YInO3 (space group P63cm), Nb substituting for In, 1 in 6; LDA (remark: doubtful: it includes the strain energy of another functional's geometry); substitutional energy: -2.13 eV
niobium (Nb) (space group Fd-3m); r²SCAN+SOC; density of states N(E) averaged over approximately EF ± 0.4 eV: 1.007 states/eV per atom
LaNiBi (space group F-43m), (110) facet, 4.7 Å film; HSE06; computed band gap: 1.02 eV
HfPdNiAl (space group P6_3mc), Cu substitutional on Ni, 1 in 8; HSE06; density of states N(E) averaged over approximately EF ± 0.4 eV: 0.396 states/eV per atom
Au2Ag3Zn6 (space group C2/m); PBEsol; lowest Γ-point phonon frequency excluding acoustic modes (imaginary reported as negative): 27.87 cm^-1
Ta5Ti3C8 (space group R3m), Si substitutional on C (site 8 of 8), 12.5% Si; r2SCAN; lattice parameter along the a axis: 3.110 Å; lattice parameter c: 65.81 Å; mean distance between the dopant and its 6 nearest neighbours: 2.799 Å; change in average atomic volume: 6.641 %
CaPd2P2 (space group P2/m), neutral Ca vacancy, 30-atom cell; MS1; density of states N(E) averaged over approximately EF ± 0.4 eV: 0.364 states/eV per atom
Ti6CrMn2Ir3 (space group Cmmm); r2SCAN; calculated density: 10.14 g/cm^3; mean nearest-neighbour distance: 2.605 Å; lattice parameter along the a axis: 4.276 Å; lattice parameter b: 12.94 Å; lattice parameter c: 6.075 Å; average distance between Mn and its 8 nearest neighbours: 2.606 Å
CrNi5 (space group P-62m); PBEsol; single-crystal elastic constant C13: 152.1 GPa; single-crystal elastic constant C33: 418.6 GPa; single-crystal elastic constant C44: 63.44 GPa; max. atomic spin moment ms: 0.278 μB; Poisson's ratio νH in the Hill approximation: 0.338; longitudinal sound velocity vl (polycrystalline): 6.293 km/s
CaCu4In (space group F-43m), neutral antisite Ca on the In sublattice, 24-atom cell; vdW-DF-C09; density of states N(E) averaged over approximately EF ± 0.4 eV: 0.372 states/eV per atom
Pd3Al (space group I4/mcm); r²SCAN-L (remark: doubtful: it includes the strain energy of another functional's geometry); formation energy from the elements: -0.60 eV atom⁻¹
Ga4NP2As (space group Cm), (010) surface, 3.7 Å film; LDA (remark: doubtful: it includes the strain energy of another functional's geometry); specific surface energy: 0.66 J/m2
PdZrWSe6 (space group Cm), two-dimensional structure, 2 layers; HSEsol; density of states N(E) averaged over approximately EF ± 0.2 eV: 0.171 states/eV per atom
Ca2GeS4 (space group Fddd); r2SCAN; V/N: 25.1 Å^3/atom
A15 Cr3Ir, Sn substitutional on Ir, 12.5% Sn; HSE12; density of states N(E) averaged over approximately EF ± 0.4 eV: 0.590 states/eV per atom
MoNiCu (space group P-6m2), (11-20) facet, 4.1 Å film; HISS; density of states N(E) averaged over approximately EF ± 0.2 eV: 0.692 states/eV per atom
Hf4ZrSe6Te4 (space group P3m1), Sb substitutional on Te (site 2 of 4), 1 in 12; r²SCAN+D3(BJ); density of states N(E) averaged over approximately EF ± 0.4 eV: 0.188 states/eV per atom
Fe4Ni5 (space group I4/mmm); EAM (force field); V/N: 10.5 Å^3/atom
skutterudite BaRu4Sb12; HSE12; density of states N(E) averaged over approximately EF ± 0.4 eV: 0.443 states/eV per atom
Au4In2SnSb (space group I4/mmm), Bi substitutional on Sn, 1 in 4; PBEsol; density of states N(E) averaged over approximately EF ± 0.4 eV: 0.414 states/eV per atom
RbKSe5 (space group Cm), (010) surface, 12.6 Å film; r²SCAN+D3(BJ); IP: 4.52 eV
CdHg2Zn2S5 (space group R3m), (11-20) surface, 6.0 Å film; HSEsol+SOC; computed lowest direct band-gap energy E_dir: 2.429 eV
AgTl2CrCl6 (space group C2/m), (010) facet, 13.8 Å film; PBEsol; conduction band minimum below the vacuum level: 5.19 eV
BeCdSe2 (space group Pmc21), (110) surface, 13.5 Å film; r2SCAN; conduction band minimum below the vacuum level: 3.64 eV